DFT results

rutile (O2Ti), magnesium dopant on a titanium site, charge -1, spin 1/2, about Cs symmetry, nucleus: Ti with 6 O at 1.84 to 2.08 Å, 2.08 Å from the atom with the most spin
functional: DFT-HSE06
remark: this charge is never the stable one
principal ⁴⁷Ti hyperfine value (smallest in size): 3.13 MHz
principal ⁴⁷Ti hyperfine value (middle in size): 3.53 MHz
principal ⁴⁷Ti hyperfine value (largest in size): 3.83 MHz
core-polarization part of the isotropic ⁴⁷Ti hyperfine coupling: -0.98 MHz